ωB97M-V//r2SCAN+rVV10 run on m-HfO₂(1̄11) (clean), reaction Hf(NEtMe)4 → Hf(NEtMe)3* + NEtMe* (dissociative adsorption), 1.31 nm² supercell (remark: r2SCAN+rVV10 missed its lab check on barriers; a higher saddle may lie on the way; a lower path may exist; crowded by its periodic images; the saddle covers only a later part of the step) finished: transition-state energy relative to the separated reactants = -3.24 eV, activation energy for the back reaction = 0.56 eV
HSE06-D3(BJ)//r2SCAN+rVV10 run on a-Al₂O₃ (7.2 OH/nm²), reaction butanal → butanal* (bound by its C and its O), surface cell area 1.11 nm² (remark: r2SCAN+rVV10 missed its lab check on barriers; one patch of a glass that a learned potential made; the slab has a lower form) finished: transition-state energy relative to the separated reactants = -0.59 eV
r2SCAN+rVV10 run on amorphous SiO2 with 4.1 OH per nm², reaction O-H* + MoCp2H2 → O-MoH2(C5H5)* + CpH (MoCp2H2 = bis(cyclopentadienyl)dihydridomolybdenum), 1.45 nm² cell (remark: this method missed its lab check on barriers; one patch of a glass that a learned potential made; the reference surface relaxed to a lower form; the slab has a lower form) finished: transition-state energy relative to the separated reactants = 0.04 eV
optB88-vdW//r2SCAN+rVV10 run on pristine W(110), reaction Hf(NMe2)4 → C8H23HfN4* + H* (by C-H scission; Hf(NMe2)4 = tetrakis(dimethylamido)hafnium) at a full inhibitor layer of benzotriazole (bound by benzotriazole → C6H5N3*; 2.0 per nm²), less one molecule per cell,, surface cell area 1.48 nm² (remark: not checked against measurements) finished: transition-state energy relative to the separated reactants = -1.28 eV, E_TS − E_IS, with the adsorbed state as initial state (IS) = 0.55 eV, change in transition-state energy due to the inhibitor (inhibited − uninhibited, most favorable site on each) = 1.65 eV, reaction energy before product desorption, relative to the separated reactants = -2.45 eV
optB88-vdW//r2SCAN+rVV10 run on pristine Ru(0001), reaction HfCp(OMe)3 → C8H13HfO3* + H* (by C-H scission; HfCp(OMe)3 = (cyclopentadienyl)trimethoxohafnium) at a full inhibitor layer of bis(dimethylamino)dimethylsilane (bound by SiMe2(NMe2)2 → SiC6H17N2* + ½ H2; 1.9 per nm²), surface cell area 1.57 nm² (remark: not checked against measurements; an unconfirmed saddle) finished: transition-state energy relative to the separated reactants = 0.27 eV, E_TS − E_IS, with the adsorbed state as initial state (IS) = 1.18 eV, change in transition-state energy due to the inhibitor (inhibited − uninhibited, most favorable site on each) = 2.09 eV
rev-vdW-DF2//r2SCAN+rVV10 run on a-Si₃N₄ with 4.3 NH₂/nm² and 4.3 NH/nm², reaction [C5H7O2]* + HfCp2Me2 → Me* + [C5H7O2]Hf(C5H5)2Me (HfCp2Me2 = bis(cyclopentadienyl)dimethylhafnium) at a full inhibitor layer of acetylacetone (enol) (bound by Hacac + NH2* → C5H7O2* + NH3; 3.4 per nm²), surface cell area 1.16 nm² (remark: not checked against measurements; from a constrained structure, not a true saddle; its edge-sharing tetrahedra may be unusually reactive; one patch of a glass that a learned potential made; the slab has a lower form) finished: transition-state energy relative to the separated reactants = 4.51 eV, E_TS − E_IS, with the adsorbed state as initial state (IS) = 5.17 eV
rev-vdW-DF2//r2SCAN+rVV10 run on bare (100) face of TiN, reaction Ru(EtCp)2 → C14H17Ru* + H* (by C-H scission, on the surface's metal atoms; Ru(EtCp)2 = bis(ethylcyclopentadienyl)ruthenium) at a full inhibitor layer of acetic acid (bound by AcOH → C2H3O2* + ½ H2; 5.6 per nm²), surface cell area 1.78 nm² (remark: not checked against measurements; from a constrained structure, not a true saddle) finished: transition-state energy relative to the separated reactants = 2.82 eV, E_TS − E_IS, with the adsorbed state as initial state (IS) = 3.29 eV, change in transition-state energy due to the inhibitor (inhibited − uninhibited, most favorable site on each) = 2.33 eV
r2SCAN on r2SCAN+rVV10 geometries run on P2O5-SiO2 glass with an atomic ratio Si:P of 8:1 (model composition Si₃₂P₄O₇₄), reaction P-O + H2O → P-OH + H-O of one molecule with one P-O bond, at one 1.58 Å bond picked for a low transition state and for a low product, with the attacked P bonded to 4 O, and the leaving O to 1 P and 1 Si at an angle of 147° to the bond (remark: barely checked against measurements; the glass is a bond-switching model; probably about 0.2 eV too low, to judge by coupled cluster on molecules; the highest of 2 saddles; the H passes by way of another atom; a higher saddle may lie on the way) finished: relative TS energy ΔE_TS (w.r.t. the gas-phase reactant and guest-free glass) = 0.90 eV, activation barrier ΔE‡ referenced to the molecule's most stable precursor state at the bond = 1.28 eV